{"compound": "Hf2TiSi2", "space_group": "P4/mbm", "method": "r2SCAN", "size of the Ti NMR quadrupolar coupling CQ [MHz]": 1.73, "Ti NQR frequency ν_NQR (highest line) [MHz]": 0.371, "electric field gradient Vzz at Si [×10²¹ V/m²]": 2.01, "EFG asymmetry parameter η at the Si site": 0.13}
{"compound": "C12H16ClCuN4O5", "space_group": "P-1", "method": "r2SCAN+rVV10", "size of the Cl NMR quadrupolar coupling CQ [MHz]": 1.85, "Cl NQR frequency ν_NQR (highest line) [MHz]": 1.03}